Simulation summary

formula  space group  theory  remark  alloy formation enthalpy from the I-42m parent compounds AgZn2AlSe4 and AgZn2GaSe4 [meV/atom]
orthorhombic Ag2Zn4AlGaSe8  Amm2, orthorhombic  DFT (LDA)  doubtful: it includes the strain energy of another functional's geometry  0.235